Calculated properties

amorphous SiO2 with a surface OH density of 4.1 nm⁻², surface O atom (bonded to Si, and to Hf of the adsorbate; level with the adsorbate-free surface's top heavy atom) beside the adsorbed product of the step O-H* + HfCl4 → O-HfCl3* + HCl, surface coverage 0.69 nm⁻²; r2SCAN+rVV10 (remark: one small patch, and a learned potential made the glass; the surface is metastable, as it has a lower form; the product may have lower forms); O–Si bond length: 1.59 Å; O–Hf(ads) bond length: 1.96 Å